First-principles data

r²SCAN with broken-symmetry determinants gives OV⁰ in 3C-SiC with cap Sn at (+0.4, −0.6, 0)% strain a triplet-to-singlet excitation energy of 0.17 eV.
r²SCAN with broken-symmetry determinants predicts that OV⁰ in strained 3C-SiC with ε = (+0.8%, +0.8%, 0%) has a triplet-to-singlet excitation energy of 0.18 eV.
r²SCAN energies of spin-polarised determinants gives the NV⁻ center in diamond with Ge at the back site under (−1.5, −1.5, 0)% strain a triplet-to-singlet excitation energy of 0.22 eV.